{"compound": "clean Mo(110)", "system": "Mo(CO)6 adsorbed on a full inhibitor layer of isopropanol (bound by iPrOH → C3H7O* + ½ H2; 3.9 per nm²), 1.54 nm² periodic slab model", "method": "r²SCAN+rVV10", "shortest distance from the molecule's O to the surface's Mo [Å]": 3.57, "Δz of the precursor's Mo from the undisturbed layer's top heavy atom, positive above it [Å]": 2.9, "q_Bader of the adsorbed molecule [e]": -0.14}